Calculated properties

- hafnon (HfSiO₄), La_Hf-Y_Hf complex, charge 0, spin 1, about C1 symmetry, nucleus: Hf with 8 O at 2.03 to 2.29 Å, 2.09 Å from the atom with the most spin: HSE06 hybrid DFT (remark: the defect's images may have set the spin's place; the isotropic part lacks core polarization) isotropic ¹⁷⁷Hf hyperfine coupling a -8.95 MHz, axial ¹⁷⁷Hf hyperfine coupling b (A∥ = a + 2b) -0.30 MHz
- monoclinic HfO2 (space group P21/c), Ti on Hf's site next to interstitial Li, charge 0, spin 1/2, about C1 symmetry, nucleus: Hf with 7 O at 2.06 to 2.26 Å, 3.39 Å from the atom with the most spin: r²SCAN on HSE06 geometries (remark: hardly checked against measurements for such a metal; the isotropic part lacks core polarization) isotropic ¹⁷⁷Hf hyperfine coupling a 6.17 MHz, axial ¹⁷⁷Hf hyperfine coupling b (A∥ = a + 2b) 0.21 MHz
- ordered Hf₀.₅Zr₀.₅O₂ (space group Pc, monoclinic), Ag_Hf, polar orthorhombic phase, Hf and Zr in alternate (001) planes, charge 0, spin 1/2, about C1 symmetry, nucleus: Hf with 7 O at 2.09 to 2.25 Å, 3.79 Å from the atom with the most spin: HSE06 hybrid DFT (remark: hardly checked against measurements for such a metal; the isotropic part lacks core polarization) isotropic ¹⁷⁷Hf hyperfine coupling a -8.28 MHz, axial ¹⁷⁷Hf hyperfine coupling b (A∥ = a + 2b) 0.86 MHz
- aluminum nitride (AlN), Hf_Al-V_N complex, charge 0, spin 1, about Cs symmetry, nucleus: Hf with 4 N at 2.07 to 2.90 Å, part of the defect and with the most spin: DD-PBE0 on HSE06 geometries (remark: hardly checked against measurements for such a metal; the orbital term is left out, and may be large; the isotropic part lacks core polarization) isotropic ¹⁷⁷Hf hyperfine coupling a 20.8 MHz, axial ¹⁷⁷Hf hyperfine coupling b (A∥ = a + 2b) 7.46 MHz
- beta-Si₃N₄, Hf_Si-P_Si complex, charge 0, spin 1/2, about C1 symmetry, nucleus: Hf with 5 N at 1.99 to 2.71 Å, part of the defect and with the most spin: HSE06 hybrid DFT (remark: hardly checked against measurements for such a metal; this charge is never the stable one; the orbital term is left out, and may be large; the isotropic part lacks core polarization) isotropic ¹⁷⁷Hf hyperfine coupling a 52.7 MHz, axial ¹⁷⁷Hf hyperfine coupling b (A∥ = a + 2b) 16.3 MHz